Q: What does r2SCAN+rVV10 give for P42/n Hf3Ge(100) on Pbcn Rh2O3(100)?
A: The shortest distance across is 1.95 Å and the interface dipole is -1.02 eV.

Q: What does r2SCAN+rVV10 give for Fddd titanium disilicide (001) deposited on P6_3mc cadmium sulfide (0001)A?
A: The shortest distance across is 2.20 Å and the interface dipole is -1.13 eV.